First-principles data

CH4 on an a-SiO2 slab with a surface density of 4.1 F per nm² (molecularly adsorbed at 0.69 per nm²) was studied in r2SCAN+rVV10 (remark: one small patch, and a learned potential made the glass; the surface is metastable, as it has a lower form), where its net atoms-in-molecules (Bader) charge on the adsorbate equals 0.01 e and its adsorption-induced change in vacuum level, ΔE_vac equals -0.01 eV.
Within rev-vdW-DF2, cyclo-C(CH2CH3)(O)CHCCHCH adsorbed on Ir(211) is found to have a net QTAIM charge on the adsorbate of -0.73 e, an adsorption-induced work function shift Δφ for a surface area of 1.09 nm² per adsorbate of -0.53 eV and a highest harmonic vibrational frequency of the adsorbate of 3059 cm⁻¹.
Within rev-vdW-DF2, adsorbed HCOOH on Mo(110) with preadsorbed O at 6.2 atoms/nm² (surface cell area 1.12 nm²) (remark: the layer rearranges into a higher form than its reference, and a lower one may exist) is found to have a net QTAIM charge on the adsorbate of -0.85 e, a ΔWF on adsorption of -0.26 eV and a highest harmonic vibrational frequency of the adsorbate of 3215 cm⁻¹.
Al(NEt2)3 adsorbed on bare Cu(111) (molecularly adsorbed at 0.67 per nm²) was studied in r2SCAN+rVV10, where its net atoms-in-molecules (Bader) charge on the adsorbate equals 0.16 e and its adsorbate-induced work-function shift, Δφ equals -1.08 eV.
Hf(NEtMe)4 adsorbed on bare Co(0001) (molecularly adsorbed at 0.68 per nm²) was studied in r2SCAN+rVV10, where its net atoms-in-molecules (Bader) charge on the adsorbate equals 0.02 e, its adsorbate-induced work-function shift, Δφ equals -1.49 eV and its absolute value of the Hirshfeld magnetic moment on the adsorbate equals 0.19 μ_B.
Within r2SCAN+rVV10, HF on mono-F-terminated Si(100)-(2×1), both dimer atoms carrying one F each (molecularly adsorbed at 0.85 per nm²) is found to have a net atoms-in-molecules (Bader) charge on the adsorbate of -0.01 e and an adsorption-induced change in vacuum level, ΔE_vac of -0.23 eV.
adsorbed Al2Cl6 on hydroxylated alpha-Al2O3(0001), 15.3 bridging OH/nm² (molecularly adsorbed at 0.73 per nm²) was studied in r2SCAN+rVV10 (remark: partly dissociated, with a bond stretched by over 18%), where its net atoms-in-molecules (Bader) charge on the adsorbate equals 0.07 e and its adsorption-induced change in vacuum level, ΔE_vac equals 2.71 eV.
Ti(N(CH3)2)2CpN adsorbed on N/Ti-terminated TiN(100) was studied in rev-vdW-DF2, where its net QTAIM charge on the adsorbate equals -1.20 e, its adsorption-induced work function shift Δφ for a surface area of 1.34 nm² per adsorbate equals 0.67 eV and its highest harmonic vibrational frequency of the adsorbate equals 3125 cm⁻¹.
BHOH adsorbed on W(110) was studied in rev-vdW-DF2, where its net QTAIM charge on the adsorbate equals -0.51 e, its adsorption-induced work function shift Δφ for a surface area of 1.14 nm² per adsorbate equals -0.02 eV and its highest harmonic vibrational frequency of the adsorbate equals 3661 cm⁻¹.
Cu(cyclo[CH2CH2CHCHCH2CHCHCH])(hfac) adsorbed on Al-terminated θ-CuAl2(001) (hfac: hexafluoroacetylacetonate) was studied in rev-vdW-DF2 (remark: a pose with a barely broken bond is lower; some starts fell apart, so it may be short-lived), where its net QTAIM charge on the adsorbate equals -3.19 e, its adsorption-induced work function shift Δφ for a surface area of 1.83 nm² per adsorbate equals 0.00 eV and its highest harmonic vibrational frequency of the adsorbate equals 3081 cm⁻¹.
Rh(cyclo[CH2CHCHCHCHCH])(EtCp) adsorbed on Rh(111) was studied in rev-vdW-DF2, where its net QTAIM charge on the adsorbate equals -0.23 e, its adsorption-induced work function shift Δφ for a surface area of 1.57 nm² per adsorbate equals -1.28 eV and its highest harmonic vibrational frequency of the adsorbate equals 3086 cm⁻¹.
Within rev-vdW-DF2, adsorbed CCHC(C)CHCHCC on Ru(0001) with preadsorbed O at 3.9 atoms/nm² (surface cell area 1.02 nm²) (remark: the layer rearranges into a higher form than its reference, and a lower one may exist) is found to have a net QTAIM charge on the adsorbate of -1.43 e, a ΔWF on adsorption of -0.61 eV and a highest harmonic vibrational frequency of the adsorbate of 3098 cm⁻¹.
Within r2SCAN+rVV10, MeOH adsorbed on bare anatase TiO2(101) (coverage 0.86 per nm², intact) is found to have a net atoms-in-molecules (Bader) charge on the adsorbate of 0.06 e and an adsorption-induced change in vacuum level, ΔE_vac of -0.62 eV.
the HCl/CoSi2(111) adsorption system, bare substrate with Si-Co-Si trilayer termination (molecularly adsorbed at 0.91 per nm²) was studied in r2SCAN+rVV10, where its net atoms-in-molecules (Bader) charge on the adsorbate equals -0.07 e and its adsorbate-induced work-function shift, Δφ equals 0.40 eV.
SiHOC(CH3)(CHC(CH3)(O))* on Ni(111) was studied in rev-vdW-DF2, where its net QTAIM charge on the adsorbate equals -0.18 e, its adsorption-induced work function shift Δφ for a surface area of 0.85 nm² per adsorbate equals -0.83 eV and its highest harmonic vibrational frequency of the adsorbate equals 3089 cm⁻¹.
Si-terminated TiSi(210) (lattice constants b < c < a) with adsorbed CH3NH was studied in rev-vdW-DF2, where its net QTAIM charge on the adsorbate equals -0.72 e, its adsorption-induced work function shift Δφ for a surface area of 0.97 nm² per adsorbate equals -0.60 eV and its highest harmonic vibrational frequency of the adsorbate equals 3339 cm⁻¹.